## HfO2 [Pca21], Al on Hf's site next to N on O's site, charge +1, spin 1/2, on the O site with 3 Hf at a mean 2.10 Å, about C1 symmetry, nucleus: Hf with 7 O at 2.09 to 2.29 Å, 3.12 Å from the atom with the most spin
DD-PBE0 on HSE06 geometries results
remark: the electron may be partly the host's own
net spin on the atom (in its Voronoi cell): 0.007 electrons

## reaction O2* → 2 O* on Al/Cu-terminated η2-CuAl(001) (axes b < c < a)
RPBE//rev-vdW-DF2 results
remark: not checked against measurements
reaction energy (each species adsorbed separately): -3.79 eV

## amorphous In-Ga-Zn oxide (In:Ga:Zn = 5:1:6), In atom (bonded to 6 O; 3.72 Å from the defect) at an O vacancy (charge +2; the missing O was bonded to 1 In and 3 Zn; nearest metals Zn at 2.2 Å, In at 2.3 Å, Zn at 2.3 Å, Zn at 2.9 Å and Zn at 3.7 Å)
LAK on r2SCAN geometries results
remark: such values missed their lab check, which had only other elements; a learned potential made the glass; includes a lasting rearrangement of the glass
quadrupole coupling C_Q of ¹¹⁵In: 193 MHz

## the reaction H2O* → OH* + H* on Ru(0001) precovered with 2.9 tmm per nm², 1.02 nm² cell, tmm: trimethylenemethane
harmonic transition-state theory on rev-vdW-DF2 results
remark: this method missed its lab check on clean surfaces' barriers
log10 of the forward rate constant in s⁻¹ (200 °C): 5.7
log10 of the forward rate constant in s⁻¹ (300 °C): 6.4
log10 of the forward rate constant in s⁻¹ (400 °C): 6.9
log10 of the backward rate constant in s⁻¹ (300 °C, per site at unit coverages): 4.2
log10 of the reaction probability per collision from the gas (300 °C, if the layer doesn't block it): -5.5

## reaction of TaF$_4$I with HI to form TaF$_3$I$_2$ and HF in the gas phase
PBE0-D3(BJ)//ωB97X-D3(BJ) results
remark: the same calculation in ωB97M-V missed its lab check on activation energies; the saddle lies below the separated products
activation enthalpy at 298 K (from separated reactants, singlet path): 27.0 kJ/mol

## 4H-SiC, $\mathrm{O_{C}}$-$\mathrm{Ti_{Si}}$ pair, 4H polytype, charge +1, spin 1/2, on the hexagonal site of C and the quasi-cubic site of Si, about Cs symmetry, nucleus: Si with 4 C at 1.86 to 1.91 Å, 3.24 Å from the atom with the most spin
HSE06 results
remark: the isotropic part lacks core polarization
principal ²⁹Si hyperfine value (smallest in size): -38.6 MHz
principal ²⁹Si hyperfine value (middle in size): -38.7 MHz
principal ²⁹Si hyperfine value (largest in size): -43.8 MHz

## K interstitial in a-Ti$_{35}$Al$_{15}$N$_{50}$, seeded in the largest open-volume sites and relaxed, site-averaged
RPBE on r2SCAN geometries results
remark: not checked against measurements; a learned potential made the glass
solution energy (against bulk K): 2.49 eV

## AlH3(N(CH3)3) adsorbed on Al-terminated RuAl(100) precovered with 7.4 CO per nm², 1.07 nm² surface supercell
RPBE//rev-vdW-DF2 results
remark: the same calculation in rev-vdW-DF2 missed its lab check on clean surfaces
adsorption energy (negative if bound): -0.93 eV
change in adsorption energy from the clean surface (positive if weaker): 0.35 eV